We ran r2SCAN on RbTaN$_{2}$ in Pna2$_{1}$ (temperature: 300) and found that its r2SCAN-BTE phonon thermal conductivity at 300 K, maximised over all directions is 1.96 W/m-K, its κ$_{L}$ (avg., isotopically pure, 300 K, r2SCAN-BTE) is 1.62 W/m-K, its four-phonon scattering rate of heat-carrying phonons normalized to their total rate at 300 K (Boltzmann equation, r2SCAN functional) is 22.9 %, its mean free path above which phonons carry half of the heat at 300 K (Boltzmann transport, r²SCAN) is 3.9 nm, its a-axis lattice thermal conductivity at 300 K (r2SCAN, phonon BTE) is 1.32 W/m-K and its κ$_{L}$ along b at 300 K (r2SCAN, phonon BTE) is 1.96 W/m-K. When Cs3K3Pd2PtC6 in Cm is calculated with r2SCAN, the rigidity modulus is 14 GPa and the E is 37 GPa. We ran r2SCAN on NaInBiSb$_{3}$ in Pnma and found that its magnetic moment per atom is 0.00 μ_B/atom. When InGaVO$_{4}$ in R3m is calculated with r2SCAN (remark: the magnetic order is undecided), the magnetic moment per atom is 0.00 μ_B/atom. We ran r2SCAN on the Zr$_{6}$RuAl$_{2}$ (20$\bar{2}$1) surface in P$\bar{6}$2m and found that its surface energy σ is 1.81 J/m². We ran Meep, on r2SCAN+U with the gap of HSE06 on CuTaO$_{3}$ in R$\bar{3}$c and found that its wire-grid polarizer extinction ratio at 193 nm is 33.9 dB and its wire-grid transmittance T at λ = 193 nm is 24 %. We ran HSE06 on Ba$_{3}$SnS in Pnma and found that its theoretical E$_{gap}$ is 1.04 eV. When Y4GaSe3 in I4/mmm is calculated with r2SCAN, the rigidity modulus is 48 GPa and the E is 118 GPa.